At the DFT-PBE level, Al4As3Sb (R3m) (+2% biaxial strain in the (0001) plane, other dimensions held) shows an E(ε) − E(0) of 8.922 meV atom⁻¹ and a mean in-plane stress (negative in compression) of 2.758 GPa.